Computed values

| Compound | Space group | Functional | Mean high-frequency relative permittivity | Static refractive index n(0) averaged over directions |
|---|---|---|---|---|
| AcNa2S4Y | P2/m, No. 10 | r2SCAN+D3(BJ) | 4.672 | 2.162 |